{"formula": "Ge2OF5", "sg": "C2/m", "xc": "DFT-PBEsol", "mean first-shell distance at the Ge site [angstrom]": 2.004}
{"formula": "GeC (germanium carbide)", "sg": "Cm", "xc": "DFT-PBE", "mean first-shell distance at the Ge site [angstrom]": 2.211}